a Ca4PtAu(101) slab [P4/mmm] (8.1 Å slab) was studied in r²SCAN, where its vacuum work function equals 2.75 eV. Within r²SCAN, the (001) surface of CoPd2Ni5 [Immm] (22.5 Å film) is found to have a vacuum work function of 4.51 eV. A thin (110)-oriented layer of LaAu2 (approximately 8 Å thick, with Cu on the outermost Au sites) was studied in BEEF-vdW, where its vacuum work function equals 3.48 eV. Within vdW-DF-cx, a Ti5Si(100) slab [Cmmm] (9.8 Å slab) is found to have a vacuum work function of 3.36 eV. Within r²SCAN, a neutral Ta-on-Zr antisite in a sheet of Zr2TaSe6 (36-atom cell) is found to have a vacuum work function of 5.11 eV. Within HSE06, a TaCo2Ni(100) slab [I-4m2] (5.4 Å slab) (remark: doubtful: the cells may be in different spin or electronic states, so their differences needn't come from the stated change) is found to have a vacuum work function of 4.29 eV. Within optPBE-vdW, a SrGa5(10-10) slab [P6/mmm] (11.8 Å slab) is found to have a vacuum work function of 4.20 eV. Within MS-B86bl, a (0001) film of Ru4Co (about 11 Å thick ({111} on the underlying cubic axes), with Fe for the outermost Ru) (remark: doubtful) is found to have a vacuum work function of 4.22 eV. The (10-11) surface of Cu2Sb3 [R-3c] (8.4 Å film) was studied in r²SCAN, where its vacuum work function equals 4.56 eV. The (010) surface of Bi3SeS3 [P21/m] (3.8 Å film) was studied in PBEsol, where its vacuum work function equals 4.55 eV. a LaRu2Ge2(100) slab [I4/mmm] (8.5 Å slab) was studied in r²SCAN, where its vacuum work function equals 4.13 eV. Within PBEsol, a (10-10) film of Ti3Nb3GeSi2 (about 12 Å thick (on the ordered crystal's own axes)) is found to have a vacuum work function of 4.24 eV. The (11-20) surface of TaNb2WC4 [R3m] (6.3 Å film) was studied in r²SCAN, where its vacuum work function equals 4.11 eV. a CoNiCu3(11-20) slab [R3m] (6.2 Å slab) was studied in HSE06, where its vacuum work function equals 4.20 eV. Within WC, a La4YSn3(100) slab [I4/mcm] (12.4 Å slab) is found to have a vacuum work function of 2.52 eV. Within PBEsol, a Tb2Ni2Sn(100) slab [P4/mbm] (3.6 Å slab) is found to have a vacuum work function of 2.78 eV.